| compound | symmetry | case | theory | remark | result |
|---|---|---|---|---|---|
| non-crystalline In–Ga–Zn oxide with [In]:[Ga]:[Zn] = 1:2:1 | - | In atom (neighbours O at 2.09, 2.14, 2.17, 2.21 and 2.27 Å; nearest metal Ga at 2.97 Å; 2.28 Å from the defect) with the most spin in its sphere at an O vacancy (charge +1; the missing O was bonded to 2 In, 1 Ga and 1 Zn; nearest metals Zn at 2.1 Å, In at 2.2 Å, In at 2.3 Å, Ga at 2.5 Å and In at 3.3 Å) | HSE06 on r2SCAN geometries | a learned potential made the glass; this form is never the stable one in HSE06 | site-projected s spin magnetisation (PAW sphere) 0.059 electrons; p-projected spin density integrated over the atomic PAW sphere 0.050 electrons; on-site d spin population (PAW sphere) 0.014 electrons |
| gaseous TaCl(NH2) | - | name: amidochlorotantalum | ωB97M-V without VV10//ωB97X-D3(BJ) | a ground state's spin is unsure; spin-contaminated | dipole moment 2.97 D |
| non-crystalline InGaZnO$_4$ | - | O atom (bonded to 2 In and 1 Ga; 3.53 Å from the defect) at interstitial H (charge -1; as a hydroxyl; nearest metals Ga at 2.6 Å, Zn at 2.6 Å, Zn at 2.8 Å, In at 2.9 Å and In at 3.1 Å) | r2SCAN | not checked against measurements; a learned potential made the glass; metals trap two of the electrons, and in HSE06 such forms are almost never as stable as charge +1; without the cell's charged background, about 0.2 eV higher per unit of positive charge; with the core hole its sign may differ | ΔE$_B$(O 1s, initial state) with respect to the pristine-film O average -0.48 eV; initial-state O 1s core-level shift (CLS) from the same atom's binding energy in the pristine structure -0.37 eV |
| cubic CoSi | P2$_1$3, cubic | hydrogen atoms inserted at random interstitial positions, c = 6.2/100 per lattice site | r2SCAN on PBEsol geometries | - | approx. Co share of PDOS(E$_F$) 93 %; approx. Si share of PDOS(E$_F$) 7 %; approx. H share of PDOS(E$_F$) 0.0 % |
| unsupported ultrathin film of rutile-phase TiO$_2$ (P42/mnm) consisting of 2 cation planes parallel to (100) | - | zero adsorbate coverage | r2SCAN on r2SCAN+rVV10 geometries | not checked against measurements; the film left that phase as it relaxed, and what it became depends on the search | slab energy in excess of the bulk crystal divided by the total area of both surfaces 0.814 J m-2; magnitude of the vacuum potential step across the slab 0.00 eV |
| non-crystalline In–Ga–Zn oxide with [In]:[Ga]:[Zn] = 5:1:3 | - | O atom (neighbours Ga at 1.81 Å (which has 4 O), Zn at 1.92 Å (4 O), In at 2.11 Å (5 O); 2.8 Å from the defect) at an O vacancy (charge 0; the missing O was bonded to 2 In, 1 Ga and 1 Zn; nearest metals Ga at 1.8 Å, In at 2.1 Å, In at 2.1 Å, Zn at 2.5 Å and Ga at 3.5 Å) | r2SCAN | such values missed their lab check; a learned potential made the glass | ¹⁷O quadrupolar coupling constant C_Q 4.41 MHz; electric-field-gradient (EFG) asymmetry η 0.24 |
| amorphous SiCN:H dielectric whose H atomic fraction is 21% (represented by Si$_{46}$N$_{32}$C$_{26}$H$_{28}$) | - | reaction Si-C + H2O → Si-OH + H-C of one molecule with one Si-C bond, for cleavage of one typical 2.08 Å bond between the Si under attack (bound to 1 H, 1 N, 2 C) and the departing C (bound to 1 H, 3 Si, at 93°, 120° and 138° to that bond) | r2SCAN on r2SCAN+rVV10 geometries | not checked against measurements; the glass is a bond-switching model; this glass's gap and easiest reactions may be those of defects | E(pre-reaction complex) − E(empty glass) − E(free molecule) 0.39 eV |
| gas-phase dissociative ionization e⁻ + Ru(allyl)Br(CO)3 → RuBr(CO)3⁺ + allyl + 2 e⁻ | - | - | B2GP-PLYP-D3(BJ)//ωB97X-D3(BJ) | not checked against measurements | thermodynamic threshold (T = 0 K) 10.84 eV |